Q: What does PET-OMat-S (machine-learned potential) give for AlCuGd (P6₃/mmc)?
A: The bulk elastic modulus is 68 GPa.

Q: What does EAM (force field) give for PdNi (P6̄m2)?
A: The bulk elastic modulus is 152 GPa.